Mn3Fe2Si3 (space group No. 193) by r2SCAN -> total magnetic moment per atom 1.61 μ_B/atom
K2HfTe3 (space group No. 12) by r2SCAN -> mass density 5.02 g/cm³, energy relative to competing phases -16 meV per atom, E_coh per atom 3.67 eV atom⁻¹
Pd2AgAl (space group No. 123) by r2SCAN -> shear modulus 52 GPa, E-modulus 139 GPa
Cd5Se4S (space group No. 82), temperature: 300 by Boltzmann equation in r²SCAN+rVV10 -> mean κ_lat at T = 300 K obtained by solving the phonon Boltzmann equation with r2SCAN force constants 5.88 W/mK, lowest principal lattice thermal conductivity at 300 K from the phonon Boltzmann equation with r2SCAN force constants 5.32 W/mK, ratio of maximum to minimum directional lattice thermal conductivity at 300 K from the Boltzmann transport equation with the r2SCAN functional 1.16, mean relative phonon linewidth at 300 K (dispersion-corrected r2SCAN) 2.4 %, off-diagonal share of the lattice thermal conductivity at 300 K from r2SCAN Boltzmann transport 2.24 %